First-principles data

Calculations on gaseous ZnCl2⁺ (doublet, cation of: zinc dichloride) with ωB97X-D3(BJ) yield a shortest Zn-Cl distance (center to ligand) of 2.040 Å, a longest Zn-Cl distance (center to ligand) of 2.261 Å and a Cl-Zn-Cl angle of 180 degrees.